Simulation summary

Task: estimate the rSCAN result for CaBi$_{3}$ (Pm$\bar{3}$m, #221) (remark: doubtful: it includes the strain energy of another functional's geometry).
Answer: ΔH$_{f}$ -0.38 eV/atom

Q: What does PET-MAD-S 1.6 (machine-learned potential) give for ordered Si$_{0.375}$Ge$_{0.625}$ (Cm, #8)?
A: The ΔH$_{f}$ is 0.02 eV/atom.

Q: What does PBE give for wurtzite AlSb (P63mc) (started as Cmc21)?
A: The ΔH$_{f}$ is -0.17 eV/atom.
As measured, AlSb (F-43m) has a formation enthalpy of -50.2 kJ/mol.

Q: What does PET-MAD-S 1.6 (machine-learned potential) give for Ga$_{6}$AlSb$_{7}$ (R3m, #160)?
A: The ΔH$_{f}$ is -0.24 eV/atom.

Q: What does r2SCAN give for W$_{3}$P (I$\bar{4}$2m, #121)?
A: The ΔH$_{f}$ is -0.11 eV/atom.

Q: What does revPBE give for Tl$_{2}$LiBiCl$_{6}$ (P4/mmm, #123) (remark: doubtful: it includes the strain energy of another functional's geometry)?
A: The ΔH$_{f}$ is -1.09 eV/atom.

Task: estimate the r2SCAN result for ordered CdS$_{0.25}$Se$_{0.75}$ (Pm, #6) (remark: doubtful: it includes the strain energy of another functional's geometry).
Answer: ΔH$_{f}$ -0.77 eV/atom

Task: estimate the PET-MAD-S 1.6 (machine-learned potential) result for In$_{2}$NSb (Pmn2$_{1}$, #31).
Answer: ΔH$_{f}$ 0.04 eV/atom

Task: estimate the PBE+U result for Mg$_{2}$CrMnF$_{10}$ (P2$_{1}$/c, #14).
Answer: ΔH$_{f}$ -3.29 eV/atom

Task: estimate the PBEsol result for MgHgH$_{3}$F (Amm2, #38).
Answer: ΔH$_{f}$ -0.55 eV/atom

Q: What does SevenNet-l3i5 (machine-learned potential) give for Zn$_{4}$HfSnO$_{8}$ (P2/m, #10)?
A: The ΔH$_{f}$ is -1.88 eV/atom.

Q: What does PBEsol give for Hf4N3 (I4/mmm)?
A: The ΔH$_{f}$ is -1.69 eV/atom.

Q: What does r2SCAN give for RuCo (Pm$\bar{3}$m, #221) (remark: doubtful: it includes the strain energy of another functional's geometry)?
A: The ΔH$_{f}$ is 0.27 eV/atom.

Q: What does PBE+U give for Gd2Eu3Al5 (Pmmn)?
A: The ΔH$_{f}$ is -0.28 eV/atom.

Q: What does PBEsol give for TbAg2Ga (Fm-3m)?
A: The ΔH$_{f}$ is -0.31 eV/atom.

Task: estimate the PBEsol result for LiCrTe2 (P-3m1).
Answer: ΔH$_{f}$ -0.48 eV/atom

Q: What does PET-MAD-S 1.6 (machine-learned potential) give for SnSi$_{3}$C$_{2}$Ge$_{2}$ (P3m1, #156)?
A: The ΔH$_{f}$ is 0.22 eV/atom.

Q: What does PBEsol give for Ga$_{4}$P$_{2}$AsSb (Cm, #8)?
A: The ΔH$_{f}$ is -0.26 eV/atom.

Q: What does PBE give for ordered AlAs$_{0.5}$Sb$_{0.5}$ (R3m, #160)?
A: The ΔH$_{f}$ is -0.30 eV/atom.

Q: What does MACE-MPA-0 (machine-learned potential) give for Zr$_{3}$Si (P4$_{2}$/n, #86)?
A: The ΔH$_{f}$ is -0.56 eV/atom.
Experiment gives it a formation enthalpy of -52 kcal/mol (single crystal, 298.15 K).

Q: What does optB88-vdW give for WSiC$_{2}$ (P6$_{3}$mc, #186) (remark: doubtful: it includes the strain energy of another functional's geometry)?
A: The ΔH$_{f}$ is 0.20 eV/atom.

Task: estimate the PBE result for Mn2FeNi (P4/mmm).
Answer: ΔH$_{f}$ 0.04 eV/atom

Q: What does PBEsol give for BaMgVO4 (I4mm) (remark: doubtful: it includes the strain energy of another functional's geometry)?
A: The ΔH$_{f}$ is -2.43 eV/atom.

Q: What does SevenNet-l3i5 (machine-learned potential) give for TiMoCo$_{4}$ (F$\bar{4}$3m, #216)?
A: The ΔH$_{f}$ is -0.23 eV/atom.